## neutral Zn atom interacting with a neutral Ge atom in vacuum, head-on impact, CM-frame energies, lowest electronic state obtained
scalar-relativistic CCSD(T) results
remark: not checked against measurements
distance of closest approach (at 1 eV): 1.868 Å
distance of closest approach (at 3 eV): 1.730 Å
distance of closest approach (at 10 eV): 1.503 Å
distance of closest approach (at 30 eV): 1.259 Å
distance of closest approach (at 100 eV): 1.003 Å
distance of closest approach (at 300 eV): 0.795 Å

## an isolated pair of neutral Se and W atoms, lowest electronic state found, head-on collision, by centre-of-mass energy
scalar-relativistic Hartree-Fock results
remark: not checked against measurements
distance of closest approach (at 1000 eV): 0.674 Å
distance of closest approach (at 3000 eV): 0.4989 Å

## neutral Pd atom interacting with a neutral Ta atom in vacuum, head-on impact, CM-frame energies, lowest electronic state obtained
scalar-relativistic r2SCAN results
remark: not checked against measurements
distance of closest approach (at 300 eV): 0.947 Å
distance of closest approach (at 1000 eV): 0.721 Å
distance of closest approach (at 3000 eV): 0.531 Å

## neutral La atom interacting with a neutral Hf atom in vacuum, head-on impact, CM-frame energies, lowest electronic state obtained
scalar-relativistic PBE0 results
remark: not checked against measurements
distance of closest approach (at 300 eV): 1.000 Å
distance of closest approach (at 1000 eV): 0.749 Å
distance of closest approach (at 3000 eV): 0.554 Å

## neutral Rh atom interacting with a neutral Sb atom in vacuum, head-on impact, CM-frame energies, lowest electronic state obtained
scalar-relativistic ωB97M-V results
remark: not checked against measurements
distance of closest approach (at 1000 eV): 0.712 Å
distance of closest approach (at 3000 eV): 0.514 Å

## an isolated pair of neutral Cr and Nb atoms, lowest electronic state found, head-on collision, by centre-of-mass energy
scalar-relativistic CCSD(T) results
remark: not checked against measurements; less sure, as one determinant describes the pair poorly
distance of closest approach (at 1 eV): 1.523 Å
distance of closest approach (at 3 eV): 1.465 Å
distance of closest approach (at 10 eV): 1.353 Å

## neutral Ti atom interacting with a neutral Co atom in vacuum, head-on impact, CM-frame energies, lowest electronic state obtained
scalar-relativistic LDA results
remark: not checked against measurements
distance of closest approach (at 1000 eV): 0.508 Å
distance of closest approach (at 3000 eV): 0.3443 Å

## Cl–Cl pair (neutral atoms, isolated), head-on impact, CM-frame energies, lowest electronic state obtained
scalar-relativistic CCSD(T) results
remark: not checked against measurements
distance of closest approach (at 1000 eV): 0.4399 Å

## neutral S atom interacting with a neutral Mn atom in vacuum, head-on impact, CM-frame energies, lowest electronic state obtained
scalar-relativistic PBE0 results
remark: not checked against measurements
distance of closest approach (at 1000 eV): 0.4655 Å
distance of closest approach (at 3000 eV): 0.3082 Å

## an isolated pair of neutral B and Cl atoms, lowest electronic state found, head-on collision, by centre-of-mass energy
scalar-relativistic ωB97M-V results
remark: not checked against measurements
distance of closest approach (at 1000 eV): 0.2894 Å
distance of closest approach (at 3000 eV): 0.1617 Å

## an isolated pair of neutral S and Rh atoms, lowest electronic state found, head-on collision, by centre-of-mass energy
scalar-relativistic r2SCAN results
remark: not checked against measurements
distance of closest approach (at 1 eV): 1.595 Å
distance of closest approach (at 3 eV): 1.538 Å
distance of closest approach (at 10 eV): 1.410 Å
distance of closest approach (at 30 eV): 1.228 Å
distance of closest approach (at 100 eV): 0.998 Å
distance of closest approach (at 300 eV): 0.786 Å

## neutral Br atom interacting with a neutral Sn atom in vacuum, head-on impact, CM-frame energies, lowest electronic state obtained
scalar-relativistic CCSD(T) results
remark: not checked against measurements
distance of closest approach (at 1 eV): 1.929 Å
distance of closest approach (at 3 eV): 1.852 Å
distance of closest approach (at 10 eV): 1.685 Å
distance of closest approach (at 30 eV): 1.459 Å
distance of closest approach (at 100 eV): 1.167 Å
distance of closest approach (at 300 eV): 0.918 Å

## neutral Ni atom interacting with a neutral Kr atom in vacuum, head-on impact, CM-frame energies, lowest electronic state obtained
scalar-relativistic CCSD(T) results
remark: not checked against measurements
distance of closest approach (at 3000 eV): 0.4042 Å

## neutral W atom interacting with a neutral Tl atom in vacuum, head-on impact, CM-frame energies, lowest electronic state obtained
scalar-relativistic CCSD(T) results
remark: not checked against measurements; lacks spin-orbit coupling, which matters here
distance of closest approach (at 100 eV): 1.284 Å

## neutral H atom interacting with a neutral Mg atom in vacuum, head-on impact, CM-frame energies, lowest electronic state obtained
scalar-relativistic ωB97M-V results
remark: not checked against measurements
distance of closest approach (at 1 eV): 1.209 Å
distance of closest approach (at 3 eV): 1.084 Å
distance of closest approach (at 10 eV): 0.861 Å
distance of closest approach (at 30 eV): 0.593 Å
distance of closest approach (at 100 eV): 0.3437 Å
distance of closest approach (at 300 eV): 0.2044 Å

## neutral Sn atom interacting with a neutral Au atom in vacuum, head-on impact, CM-frame energies, lowest electronic state obtained
scalar-relativistic ωB97M-V results
remark: not checked against measurements
distance of closest approach (at 1 eV): 2.001 Å
distance of closest approach (at 3 eV): 1.916 Å
distance of closest approach (at 10 eV): 1.749 Å
distance of closest approach (at 30 eV): 1.539 Å
distance of closest approach (at 100 eV): 1.273 Å
distance of closest approach (at 300 eV): 1.018 Å

## neutral Si atom interacting with a neutral Pt atom in vacuum, head-on impact, CM-frame energies, lowest electronic state obtained
scalar-relativistic r2SCAN results
remark: not checked against measurements; lacks spin-orbit coupling, which matters here
distance of closest approach (at 1 eV): 1.590 Å
distance of closest approach (at 3 eV): 1.545 Å
distance of closest approach (at 10 eV): 1.436 Å
distance of closest approach (at 30 eV): 1.270 Å
distance of closest approach (at 100 eV): 1.037 Å
distance of closest approach (at 300 eV): 0.809 Å

## an isolated pair of neutral O and Tc atoms, lowest electronic state found, head-on collision, by centre-of-mass energy
scalar-relativistic LDA results
remark: not checked against measurements
distance of closest approach (at 1 eV): 1.235 Å
distance of closest approach (at 3 eV): 1.205 Å
distance of closest approach (at 10 eV): 1.126 Å
distance of closest approach (at 30 eV): 0.998 Å
distance of closest approach (at 100 eV): 0.815 Å
distance of closest approach (at 300 eV): 0.639 Å

## neutral Y atom interacting with a neutral I atom in vacuum, head-on impact, CM-frame energies, lowest electronic state obtained
scalar-relativistic PBE0 results
remark: not checked against measurements
distance of closest approach (at 1000 eV): 0.704 Å
distance of closest approach (at 3000 eV): 0.498 Å

## neutral Al atom interacting with a neutral Ru atom in vacuum, head-on impact, CM-frame energies, lowest electronic state obtained
scalar-relativistic Hartree-Fock results
remark: not checked against measurements
distance of closest approach (at 1 eV): 1.974 Å
distance of closest approach (at 3 eV): 1.779 Å
distance of closest approach (at 10 eV): 1.528 Å
distance of closest approach (at 30 eV): 1.273 Å
distance of closest approach (at 100 eV): 0.998 Å
distance of closest approach (at 300 eV): 0.752 Å

## neutral Ge atom interacting with a neutral La atom in vacuum, head-on impact, CM-frame energies, lowest electronic state obtained
scalar-relativistic MP2 results
remark: not checked against measurements; less sure, as one determinant describes the pair poorly
distance of closest approach (at 10 eV): 1.704 Å
distance of closest approach (at 30 eV): 1.473 Å

## an isolated pair of neutral P and Ca atoms, lowest electronic state found, head-on collision, by centre-of-mass energy
scalar-relativistic MP2 results
remark: not checked against measurements
distance of closest approach (at 1 eV): 1.996 Å
distance of closest approach (at 3 eV): 1.806 Å
distance of closest approach (at 10 eV): 1.520 Å
distance of closest approach (at 30 eV): 1.230 Å
distance of closest approach (at 100 eV): 0.954 Å
distance of closest approach (at 300 eV): 0.686 Å

## neutral Ti atom interacting with a neutral Rh atom in vacuum, head-on impact, CM-frame energies, lowest electronic state obtained
scalar-relativistic PBE0 results
remark: not checked against measurements
distance of closest approach (at 1000 eV): 0.591 Å
distance of closest approach (at 3000 eV): 0.4069 Å

## neutral Co atom interacting with a neutral Y atom in vacuum, head-on impact, CM-frame energies, lowest electronic state obtained
scalar-relativistic PBE0 results
remark: not checked against measurements
distance of closest approach (at 1000 eV): 0.591 Å
distance of closest approach (at 3000 eV): 0.411 Å